gas-phase dissociative electron attachment e⁻ + InH3(OMe2) → InH2(OMe2) + H⁻ | B2GP-PLYP-D3(BJ)//ωB97X-D3(BJ) (remark: not checked against measurements) | thermochemical threshold E$_{th}$(0 K) 2.55 eV
cyclo-CH$_{2}$CH$_{2}$CH$_{2}$CH$_{2}$CH$_{2}$ adsorption structure on Rh(111) | r²SCAN+rVV10//rev-vdW-DF2 (remark: the same calculation in rev-vdW-DF2 missed its lab check on binding energies; the slab's lower magnetic state isn't used) | harmonic Gibbs free energy of adsorption at 10 Pa and 200 °C 0.32 eV | harmonic Gibbs free energy of adsorption at 10 Pa and 300 °C 0.57 eV | harmonic Gibbs free energy of adsorption at 10 Pa and 400 °C 0.81 eV